SrCa2N2 (C2/m), ion: Ca, by: vacancy, directions: 1 by r²SCAN (on a learned potential's structures, which DFT didn't relax again where its forces were small, with any size correction from that potential's own relaxations) -> V_Ca hopping barrier E_mig for the easiest percolating pathway 0.83 eV